We ran DFT-r2SCAN on cubic MoC (molybdenum monocarbide) [F-43m] and found that its density of states within about 0.2 eV of the Fermi level is 0.623 states/eV per atom, its mean Fermi velocity is 3.713 10⁵ m/s, its shear modulus (Hill average) is 36.98 GPa, its Young's modulus (Hill average) is 105.7 GPa, its energy relative to the WC type structure is 577.3 meV/atom and its Poisson's ratio (Hill average) is 0.429. As measured, MoC (hexagonal) has a Poisson's ratio of 0.204.

When tetragonal ordered HgSn0.5Si0.5As2 [I-42m] is calculated with DFT-HSE06, the density of states within about 0.2 eV of the Fermi level is 0.021 states/eV per atom.

When cubic Au7Fe [Fm-3m] is calculated with BEEF-vdW, the density of states within about 0.2 eV of the Fermi level is 0.908 states/eV per atom, the spin polarisation near the Fermi level is -66.00 % and the largest spin moment on one atom is 3.002 μB.

We ran vdW-DF2 on LaV2Si2C [P4/mmm] and found that its density of states within about 0.2 eV of the Fermi level is 0.711 states/eV per atom.

When trigonal MoO2Si [P3m1] (external pressure of 4 GPa) is calculated with r2SCAN+rVV10, the density of states within about 0.2 eV of the Fermi level is 0.289 states/eV per atom and the mean Fermi velocity is 6.086 10⁵ m/s.

We ran r2SCAN+SOC on Cu3Ag3Sn2Bi2 [Pm] (remark: doubtful) and found that its density of states within about 0.2 eV of the Fermi level is 0.378 states/eV per atom.

When orthorhombic CuLa2PdSi4 [Amm2] is calculated with MS-B86bl, the density of states within about 0.2 eV of the Fermi level is 0.285 states/eV per atom.

When orthorhombic Mg3Te4Y [Cmmm] ((001)-plane biaxial strain: +2%) is calculated with WC, the density of states within about 0.2 eV of the Fermi level is 0.377 states/eV per atom.

When ZrNbMn4 [F-43m] (spins parallel) is calculated with DFT-PBEsol, the density of states within about 0.2 eV of the Fermi level is 1.270 states/eV per atom, the spin polarisation near the Fermi level is 14.36 % and the largest spin moment on one atom is 0.781 μB.

When TaRu [P4/mmm] (+1% biaxial strain in the (100) plane) is calculated with WC, the density of states within about 0.2 eV of the Fermi level is 1.018 states/eV per atom and the mean Fermi velocity is 4.803 10⁵ m/s.

When ScCuAl4Ge2 [R-3m] (+3.6% shear strain between [0001] and [11-20]) is calculated with DFT-HSE06, the density of states within about 0.2 eV of the Fermi level is 0.152 states/eV per atom, the energy relative to the unstrained cell is 4.450 meV/atom and the shear stress is 2.195 GPa.

We ran DFT-r2SCAN on monoclinic Co2Sc3Zr2 [C2/m] (external pressure of 8 GPa) and found that its density of states within about 0.2 eV of the Fermi level is 0.958 states/eV per atom.

When orthorhombic HfMoN3W [Imm2] is calculated with DFT-PBEsol, the density of states within about 0.2 eV of the Fermi level is 0.497 states/eV per atom.

When L21 Co2FeGe ((110)-plane biaxial strain: -3%) is calculated with SOGGA (remark: doubtful: the average over energy may be far from the value at the Fermi level itself, and can even change the other way), the density of states within about 0.2 eV of the Fermi level is 1.107 states/eV per atom.

When AgInS2 [R-3m] (at 8 GPa) is calculated with DFT-PBEsol, the density of states within about 0.2 eV of the Fermi level is 0.193 states/eV per atom and the mean Fermi velocity is 3.838 10⁵ m/s.

When tetragonal Al2CrMn [P4/mmm] is calculated with DFT-PBEsol, the density of states within about 0.2 eV of the Fermi level is 0.909 states/eV per atom, the mean Fermi velocity is 2.609 10⁵ m/s, the spin polarisation near the Fermi level is 22.52 %, the shear modulus (Hill average) is 65.53 GPa, the Young's modulus (Hill average) is 171.0 GPa and the elastic constant C11 is 261.5 GPa.